Calculated properties

Task: estimate the r2SCAN molecular dynamics result for the recoil ejection of MoS from the surface of molybdenum (110) (clean starting surface, added sulfur coverage 7.2 nm⁻²) (kick along the outward normal to the group MoS as a whole with ligands that it shared with its neighbours, which has 10 Mo-Mo, 1 Mo-S and 3 S-Mo bonds to the surface and whose Mo lies 1.72 Å below the highest atom, 0.84 nm² cell at 0 K, one trajectory after a recoil of 11.58 eV).
Answer: local moment μ(MoS) (within atomic spheres, t = 134.19 fs) 2.77 Bohr magnetons, local moment μ(MoS) (within atomic spheres, t = 167.7 fs) 3.21 Bohr magnetons, local moment μ(MoS) (within atomic spheres, t = 205.92 fs) 2.92 Bohr magnetons and local moment μ(MoS) (within atomic spheres, t = 244.14 fs) 3.28 Bohr magnetons